Simulation summary

cubic BP, Er on B's site / HSE06 / distance from the Er atom to its nearest neighbour, P (charge +1): 2.43 Å / displacement of the Er atom from the lattice site (charge +1): 0.82 Å / distance from the Er atom to its nearest neighbour, P (charge 0): 2.46 Å / displacement of the Er atom from the lattice site (charge 0): 0.81 Å